Calculated properties

Cleavage through a sheet of Os on Al sites in the (111) plane of Al in Fm-3m (3.63 Os per nm² or 1 per 4 primitive cells of the plane, neutral cell, cut between atomic planes 2.30 Å apart) was studied in r²SCAN (remark: not checked against measurements), where its relaxed work of separation (both faces together) equals 2.17 J/m².